Simulation summary

| crystal | space group | theory | remark | highest zone-center phonon frequency [cm-1] |
|---|---|---|---|---|
| CdZn$_3$S$_3$Te | Cm, no. 8 | Stillinger-Weber (force field) | without LO-TO splitting | 436 |
| Fe$_4$Co$_3$PtNi$_2$ | Amm2, no. 38 | DFT-PBEsol | without LO-TO splitting | 297 |
| RuPt$_5$ | P4/mmm, no. 123 | DFT-PBEsol | without LO-TO splitting | 222 |
| Sr$_4$AuGa | P4/mmm, no. 123 | PET-OMat-S (machine-learned potential) | without LO-TO splitting | 113 |
| LaPtAlSi$_2$ | I4mm, no. 107 | DFT-PBEsol | without LO-TO splitting | 377 |
| ordered Rb$_{0.8}$K$_{0.2}$F | I4/m, no. 87 | DFT-PBEsol | without LO-TO splitting | 204 |
| Cs$_3$Rb$_2$AuBi$_2$ | R$\bar{3}$m, no. 166 | PET-OMat-S (machine-learned potential) | without LO-TO splitting | 122 |
| WTi$_2$VC$_4$ | C2/m, no. 12 | PET-OMAD-S (machine-learned potential) | without LO-TO splitting | 738 |
| Al$_2$Si$_2$O$_7$ | C2/m, no. 12 | rigid-ion Morse (force field) | doubtful: it relaxed to a cell whose proportions differ from the given one's by over 8%; without LO-TO splitting | 1079 |
| Co$_2$Ni | I4/mmm, no. 139 | DFT-PBEsol | without LO-TO splitting | 270 |
| Mg$_6$AuZn | I4/mmm, no. 139 | DFT-PBEsol | without LO-TO splitting | 246 |
| SrRh2Al2 | P4/nmm | DFT-PBEsol | without LO-TO splitting | 338 |
| MgHg$_2$S$_3$ | Cmc2$_1$, no. 36 | SevenNet-0 (machine-learned potential) | without LO-TO splitting | 312 |
| ZrRh$_3$Zn$_2$ | P$\bar{3}$m1, no. 164 | DFT-PBEsol | without LO-TO splitting | 231 |
| CoPtNi$_2$Al$_2$ | P4mm, no. 99 | PET-OMat-S (machine-learned potential) | without LO-TO splitting | 325 |
| Al5As3Sb2 | R3m | PET-MAD-S 1.6 (machine-learned potential) | without LO-TO splitting | 370 |